{"formula": "otherwise hydrogen-terminated Si(110) surface", "case": "reaction SiH2Cl2(g) → SiH2Cl* + Cl* (dissociative adsorption) at two top atoms that surface each other across a trough (bare Si and bare Si), periodic surface cell, 1.25 nm²", "xc": "transition-state theory on r2SCAN+rVV10", "remark": "this method missed its lab check on barriers; a lower path may exist", "base-10 logarithm of the per-site rate (s⁻¹, per free site) of barrier crossing from the gas at 1 Torr and 400 °C": 0.2, "base-10 logarithm of the per-site rate (s⁻¹, per free site) of barrier crossing from the gas at 1 Torr and 600 °C": 0.6, "base-10 logarithm of the per-site rate (s⁻¹, per free site) of barrier crossing from the gas at 1 Torr and 800 °C": 0.9, "base-10 logarithm of the per-site rate (s⁻¹, per free site) of barrier crossing from the gas at 1 Torr and 1000 °C": 1.1, "log k (base 10, s⁻¹) referenced to the adsorbed state, T = 400 °C": 8.7, "log k (base 10, s⁻¹) referenced to the adsorbed state, T = 600 °C": 9.4}
{"formula": "GaP(001)-(2×2), H-covered", "case": "reaction SiH4(g) + H* → SiH3* + H2(g) (exchange with a surface group; the molecule's H atom bonds to the surface group's H atom, and the rest of the molecule stays on the surface) at a surface P atom, a single H on every dimer, surface cell of 1.18 nm²", "xc": "transition-state theory on rev-vdW-DF2//r2SCAN+rVV10", "remark": "not checked against measurements", "base-10 logarithm of the per-site rate (s⁻¹, per free site) of barrier crossing from the gas at 1 Torr and 400 °C": -5.5, "base-10 logarithm of the per-site rate (s⁻¹, per free site) of barrier crossing from the gas at 1 Torr and 550 °C": -3.9, "base-10 logarithm of the per-site rate (s⁻¹, per free site) of barrier crossing from the gas at 1 Torr and 700 °C": -2.8, "log k (base 10, s⁻¹) referenced to the adsorbed state, T = 400 °C": 1.8}
{"formula": "α-cristobalite SiO2(101) surface with 4.9 single silanols/nm²", "case": "etch step (*NH)(*O)2SiF + CH3F(g) → (*NH)(*O)SiF2 + *OCH3 (CH3F breaking the Si-O back bond; NH in place of one of the site's O neighbours), supercell cross-section 1.63 nm²", "xc": "transition-state theory on RPBE//r2SCAN+rVV10", "remark": "r2SCAN+rVV10 missed its lab check on barriers", "log10 reaction rate (s⁻¹ per free site, from gas, 1 Torr, 25 °C)": -59.0, "log10 reaction rate (s⁻¹ per free site, from gas, 1 Torr, 250 °C)": -33.1, "log10 reaction rate (s⁻¹ per free site, from gas, 1 Torr, 600 °C)": -19.1}
{"formula": "Si0.5Ge0.5(100)-(2×1), with one H on each dimer atom", "case": "reaction Si-H* + GaMe3 → Si-GaMe2* + CH4 (ligand exchange on a hydrogen-ended surface), 1.22 nm² cell", "xc": "transition-state theory on ωB97M-V//r2SCAN+rVV10", "remark": "not checked against measurements; one random arrangement of the alloy", "base-10 logarithm of the per-site rate (s⁻¹, per free site) of barrier crossing from the gas at 1 Torr and 100 °C": -12.4, "base-10 logarithm of the per-site rate (s⁻¹, per free site) of barrier crossing from the gas at 1 Torr and 200 °C": -9.8, "base-10 logarithm of the per-site rate (s⁻¹, per free site) of barrier crossing from the gas at 1 Torr and 300 °C": -8.0, "base-10 logarithm of the per-site rate (s⁻¹, per free site) of barrier crossing from the gas at 1 Torr and 400 °C": -6.8, "log k (base 10, s⁻¹) referenced to the adsorbed state, T = 100 °C": -6.4, "log k (base 10, s⁻¹) referenced to the adsorbed state, T = 200 °C": -2.5}
{"formula": "hydrogen-terminated 4H-SiC(0001) with one Si-H bond per top-layer Si atom", "case": "etch step (*C)3SiH + NF2(g) → (*C)3Si• + NHF2(g) (NF2• taking H), supercell cross-section 0.98 nm²", "xc": "transition-state theory on r2SCAN+rVV10", "remark": "this method missed its lab check on barriers; on the hexagonally stacked one of this polytype's two terraces; semilocal DFT tends to lower or remove radicals' barriers; the products lie above the transition state", "log10 reaction rate (s⁻¹ per free site, from gas, 1 Torr, 25 °C)": -7.7, "log10 reaction rate (s⁻¹ per free site, from gas, 1 Torr, 250 °C)": -3.3, "log10 reaction rate (s⁻¹ per free site, from gas, 1 Torr, 600 °C)": -0.7, "decadic logarithm of the barrier-crossing rate constant in s⁻¹ from the adsorbed state at 25 °C": 0.7}
{"formula": "β-Si3N4(0001) with 6.0 NH2 and 6.0 NH per nm²", "case": "etch step (*N)2SiF2 + H2S(g) → (*N)SiF2(SH) + *NH (H2S breaking the Si-N back bond; once the site has reacted with 1 HF; the site also has a dative bond to *NH2), 1.50 nm² cell", "xc": "transition-state theory on HSE06-D3(BJ)//r2SCAN+rVV10", "remark": "r2SCAN+rVV10 missed its lab check on barriers", "log10 reaction rate (s⁻¹ per free site, from gas, 1 Torr, 25 °C)": -41.6, "log10 reaction rate (s⁻¹ per free site, from gas, 1 Torr, 250 °C)": -23.1, "log10 reaction rate (s⁻¹ per free site, from gas, 1 Torr, 600 °C)": -13.0, "decadic logarithm of the barrier-crossing rate constant in s⁻¹ from the adsorbed state at 25 °C": -38.2, "decadic logarithm of the barrier-crossing rate constant in s⁻¹ from the adsorbed state at 250 °C": -17.1, "decadic logarithm of the barrier-crossing rate constant in s⁻¹ from the adsorbed state at 600 °C": -5.8}
{"formula": "clean silicon (001) 2×1 surface with one arsenic atom just beneath the site", "case": "reaction SiH4(g) → SiH3* + H* (dissociative adsorption) at the two atoms of one dimer (bare Si and bare Si), periodic surface cell, 2.36 nm²", "xc": "transition-state theory on HSE06-D3(BJ)//r2SCAN+rVV10", "remark": "r2SCAN+rVV10 missed its lab check on barriers; its electronic state is in doubt", "base-10 logarithm of the per-site rate (s⁻¹, per free site) of barrier crossing from the gas at 1 Torr and 400 °C": 2.8, "base-10 logarithm of the per-site rate (s⁻¹, per free site) of barrier crossing from the gas at 1 Torr and 600 °C": 2.9, "base-10 logarithm of the per-site rate (s⁻¹, per free site) of barrier crossing from the gas at 1 Torr and 800 °C": 3.0, "base-10 logarithm of the per-site rate (s⁻¹, per free site) of barrier crossing from the gas at 1 Torr and 1000 °C": 3.0, "log k (base 10, s⁻¹) referenced to the adsorbed state, T = 400 °C": 9.2, "log k (base 10, s⁻¹) referenced to the adsorbed state, T = 600 °C": 10.0}
{"formula": "bare (010) face of beta-phase Ga2O3", "case": "ligand transfer O* + COCl2 → O-COCl* + Cl*, which hands Cl to a top Ga atom (originally bonded to 3 O), 1.37 nm^2 surface supercell", "xc": "transition-state theory on rev-vdW-DF2//r2SCAN+rVV10", "remark": "not checked against measurements; the surface is metastable, as it has a lower form", "log10 of the rate per empty site in s⁻¹ for gas-phase reactant at 1 Torr crossing the barrier at 350 °C": 4.1, "common logarithm of the elementary-step rate constant in s⁻¹ at 150 °C, referenced to the adsorbed state": 9.5, "common logarithm of the elementary-step rate constant in s⁻¹ at 250 °C, referenced to the adsorbed state": 10.0, "common logarithm of the elementary-step rate constant in s⁻¹ at 350 °C, referenced to the adsorbed state": 10.3}